{"compound": "amorphous InGaZnO4 of low density (5.24 g/cm³)", "system": "O atom (neighbours Zn at 1.87 Å (which has 3 O), Zn at 1.98 Å (4 O), Zn at 2.08 Å (4 O), In at 2.20 Å (3 O); 2.55 Å from the defect) at an O vacancy (charge 0; the missing O was bonded to 3 In and 1 Zn; nearest metals In at 1.5 Å, In at 2.0 Å, Zn at 2.8 Å, In at 2.8 Å and In at 3.3 Å), 1 eV broadening, energy scale calibrated to ZnO's measured peak", "method": "r2SCAN with a full core hole", "remark": "not checked against measurements; a learned potential made the glass", "O K-edge XAS peak cross-section (1st of 4 peaks) [Mb]": 0.95, "cross section at the 2nd of 4 maxima in the O K-edge NEXAFS [Mb]": 0.88, "σ_peak (O K-edge XAS, peak 3 of 4) [Mb]": 0.54, "cross section at the 4th of 4 maxima in the O K-edge XANES [Mb]": 0.38}